Calculated properties

Formula & System & Functional & Remark & ΔE$_{mix}$ vs. isostructural 2D TiS$_2$ and 2D TiSe$_2$ [meV per atom] \\
\hline
Ti2SeS3 & sheet & HSE06 & doubtful: it includes the strain energy of another functional's geometry & 0.749 \\